DFT results

Within r2SCAN+rVV10, ordered NbSe1.5S0.5 (P3m1) is found to have a reflectance (450 nm) of 40 %, a reflectance (550 nm) of 34 %, a reflectance (633 nm) of 32 % and a reflectance (650 nm) of 32 %. HoPtGa (Pnma) was studied in DFT-r2SCAN, where its states at the Fermi level equals 0.48 per eV per atom. Within DFT-r2SCAN, La2Cu2Ga3 (Cmcm) is found to have a plasma frequency of 2.67 eV, a rms Fermi velocity of 2.68 ×10⁵ m/s, a resistivity times mean free path of 20.8 ×10⁻¹⁶ Ω m², a lowest plasma frequency of 2.50 eV, a highest plasma frequency of 2.78 eV and a resistivity times mean free path along best axis of 20.1 ×10⁻¹⁶ Ω m². Within r2SCAN+U, TiNbF6 (I4/mmm) is found to have a gap slope with pressure of -12.3 meV/GPa, a calculated gap slope with log volume of 1.22 eV, a calculated least direct gap slope with log volume of 1.00 eV, a log moment slope with log volume of 0.05 and a hydrostatic bulk modulus of 99.1 GPa. Within DFT-r2SCAN, ordered K0.75Li0.25Si (Pnma) is found to have an electron effective mass of 0.86 electron masses. Within DFT-r2SCAN, LaAu2GaAl (I-4m2) is found to have a permittivity at 633 nm (ε1) of -5.9 and a permittivity at 633 nm (ε2) of 20. MgZrIr2 (Fm-3m) was studied in DFT-r2SCAN, where its formation energy equals -0.84 eV per atom. Within DFT-r2SCAN, Ni2Cu3Au4 (C2/m) is found to have a volume of 13.9 Å³ per atom. C4H12Cl4Se2Te (P21/c) was studied in r2SCAN + SOC, where its valence spin splitting equals 0.00 meV, its valence spin splitting coefficient α equals 0.00 eV Å, its conduction spin splitting equals 0.00 meV and its conduction spin splitting coefficient α equals 0.00 eV Å. Within DFT-r2SCAN, Mg2PdAl3 (R-3m) is found to have a shear modulus of 49.6 GPa, a Young's modulus of 126 GPa, a Poisson ratio of 0.27, a density of 3.81 g/cm³, a hydrostatic bulk modulus of 89.2 GPa and a universal anisotropy index of 0.61. CaMgTaN3 (P21/m) was studied in DFT-r2SCAN, where its field gradient Vzz (Ca) equals -3.06 ×10²¹ V/m², its field gradient's asymmetry (Ca) equals 0.22, its quadrupole coupling size (Ca) equals 3.02 MHz, its highest NQR line (Ca) equals 0.643 MHz, its field gradient Vzz (Mg) equals 1.68 ×10²¹ V/m² and its field gradient's asymmetry (Mg) equals 0.08. Mg3ZnIn12 (P4/mmm) was studied in DFT-r2SCAN, where its shear modulus equals 8.0 GPa, its Young's modulus equals 22.8 GPa, its Poisson ratio equals 0.42, its density equals 6.54 g/cm³, its hydrostatic bulk modulus equals 45.3 GPa and its universal anisotropy index equals 0.68.